Computed values

## monoclinic O2Zr, O-site vacancy next to a Sr substitutional on Zr, charge +1, spin 1/2, on the O site with 3 Zr at a mean 2.09 Å, about C1 symmetry, nucleus: Zr with 7 O at 2.04 to 2.19 Å, 2.17 Å from the atom with the most spin
PBEsol on HSE06 geometries results
remark: this charge is never the stable one
quadrupole coupling eQVzz/h of ⁹¹Zr: -23.1 MHz
net spin on the atom (in its Voronoi cell): -0.011 electrons